{"compound": "Al7AuCa2", "space_group": "#99", "method": "GGA-PBEsol", "ρ(300 K) [micro-ohm cm]": 14.6}
{"compound": "PbTiZrO2", "space_group": "#63", "method": "BEEF-vdW", "average DOS within approximately ±0.2 eV of the Fermi level [states/eV per atom]": 0.605, "spin polarization near the Fermi level [%]": 57.98, "maximum local spin moment [Bohr magnetons]": 0.924}